DFT results

Na4Li8Sn3Te2S10 (C2)
functional: HSEsol
calculated band gap: 1.7 eV

Ag3NiNbO5 (P-1)
functional: r2SCAN+U
calculated band gap: 1.4 eV

Ni2VO3(AsO4) (Cc)
functional: r2SCAN+U
calculated band gap: 3.0 eV

ordered Hf0.875Zr0.125O2 (P1)
functional: PBE0
calculated band gap: 6.7 eV